According to PBEsol, diffusion of the pair of substitutional Si and a vacancy on Rh sites along the Σ3 (112)[1-10] symmetric tilt grain boundary in CsCl-type RhAl (remark: not checked against measurements; the defect's lowest form includes an antisite, and might come apart) has an E_seg relative to the same defect in bulk RhAl (negative = bound) of -1.62 eV.